First-principles data

r2SCAN gives trigonal La1 P2 Pd2 Sr1 (P-3m1) a colour CIELAB (L*) of 67, a colour CIELAB (a*) of -4, a colour CIELAB (b*) of 5 and a colour CIELAB (C*) of 7.
r2SCAN gives Mg2Zr2Zn (I4/mmm) a colour CIELAB (L*) of 79, a colour CIELAB (a*) of 2, a colour CIELAB (b*) of 2 and a colour CIELAB (C*) of 2.
r2SCAN gives Y5CuGa4 (P4/mmm) a colour CIELAB (L*) of 81, a colour CIELAB (a*) of 1, a colour CIELAB (b*) of -1 and a colour CIELAB (C*) of 2.
r2SCAN predicts that orthorhombic Al1 Au1 Sm1 (Pnma) has a colour CIELAB (L*) of 77, a colour CIELAB (a*) of 2, a colour CIELAB (b*) of 9 and a colour CIELAB (C*) of 9.
r²SCAN+rVV10 gives tetragonal Sn1 Te5 Tl2 (I4/mcm) a colour CIELAB (L*) of 73, a colour CIELAB (a*) of -1, a colour CIELAB (b*) of 0.00 and a colour CIELAB (C*) of 1.
r2SCAN gives rhombohedral Fe1 Ru4 V3 (R-3m) a colour CIELAB (L*) of 82, a colour CIELAB (a*) of 1, a colour CIELAB (b*) of -2 and a colour CIELAB (C*) of 2.
r2SCAN gives monoclinic Mg3 Pd1 Sr1 (P2<sub>1</sub>/m) a colour CIELAB (L*) of 89, a colour CIELAB (a*) of 1, a colour CIELAB (b*) of 7 and a colour CIELAB (C*) of 7.
r2SCAN gives orthorhombic Ni2 P1 Rh1 (Cmcm) a colour CIELAB (L*) of 79, a colour CIELAB (a*) of -1, a colour CIELAB (b*) of 6 and a colour CIELAB (C*) of 6.
r2SCAN gives orthorhombic C3 Nb1 Ta2 (Immm) a colour CIELAB (L*) of 77, a colour CIELAB (a*) of 2, a colour CIELAB (b*) of 23 and a colour CIELAB (C*) of 23.
r2SCAN gives orthorhombic Al2 Ca6 Sb1 (Immm) a colour CIELAB (L*) of 74, a colour CIELAB (a*) of -1, a colour CIELAB (b*) of -3 and a colour CIELAB (C*) of 3.
r2SCAN gives hexagonal dinickel silicide (P-62m) a colour CIELAB (L*) of 77, a colour CIELAB (a*) of 3, a colour CIELAB (b*) of 7 and a colour CIELAB (C*) of 7.
r2SCAN gives orthorhombic La2 Ni1 Si3 (Fmmm) a colour CIELAB (L*) of 74, a colour CIELAB (a*) of 2, a colour CIELAB (b*) of 2 and a colour CIELAB (C*) of 2.
r2SCAN gives monoclinic Hf4 Mo1 Zr1 (C2/m) a colour CIELAB (L*) of 75, a colour CIELAB (a*) of 1, a colour CIELAB (b*) of 1 and a colour CIELAB (C*) of 1.
r2SCAN predicts that monoclinic Mo3 Ta5 (P2/m) has a colour CIELAB (L*) of 79, a colour CIELAB (a*) of 0.00, a colour CIELAB (b*) of 2 and a colour CIELAB (C*) of 2.
r²SCAN+rVV10 gives orthorhombic Au1 Te2 Zr1 (Amm2) a colour CIELAB (L*) of 70, a colour CIELAB (a*) of 0.00, a colour CIELAB (b*) of -2 and a colour CIELAB (C*) of 2.
r²SCAN+rVV10 predicts that AcPdSb (P63/mmc) has a colour CIELAB (L*) of 73, a colour CIELAB (a*) of 1, a colour CIELAB (b*) of 11 and a colour CIELAB (C*) of 11.
r²SCAN+rVV10 predicts that rhombohedral antimony arsenide (R-3m) has a colour CIELAB (L*) of 82, a colour CIELAB (a*) of 2, a colour CIELAB (b*) of -5 and a colour CIELAB (C*) of 5.
r2SCAN predicts that MgNi2-type ThMg<sub>2</sub> has a colour CIELAB (L*) of 90, a colour CIELAB (a*) of -2, a colour CIELAB (b*) of 1 and a colour CIELAB (C*) of 3.
r2SCAN gives Sc2SiSe (R-3m) a colour CIELAB (L*) of 70, a colour CIELAB (a*) of 3, a colour CIELAB (b*) of 3 and a colour CIELAB (C*) of 4.
r2SCAN gives orthorhombic Pd5 Pt1 Y6 (Cmmm) a colour CIELAB (L*) of 75, a colour CIELAB (a*) of 5, a colour CIELAB (b*) of 16 and a colour CIELAB (C*) of 17.
r2SCAN predicts that hexagonal La2 Mg6 Si3 (P-62m) has a colour CIELAB (L*) of 81, a colour CIELAB (a*) of 2, a colour CIELAB (b*) of 5 and a colour CIELAB (C*) of 5.
r²SCAN+rVV10 gives monoclinic S4 Sb1 Ti1 (C2/m) a colour CIELAB (L*) of 59, a colour CIELAB (a*) of 2, a colour CIELAB (b*) of 0.00 and a colour CIELAB (C*) of 2.
r2SCAN predicts that tetragonal Ga2 Pd5 Zr1 (I4/mmm) has a colour CIELAB (L*) of 78, a colour CIELAB (a*) of -2, a colour CIELAB (b*) of -7 and a colour CIELAB (C*) of 8.
r2SCAN predicts that tetragonal Ag1 Mg3 Pt2 (P4/mmm) has a colour CIELAB (L*) of 86, a colour CIELAB (a*) of 3, a colour CIELAB (b*) of 5 and a colour CIELAB (C*) of 6.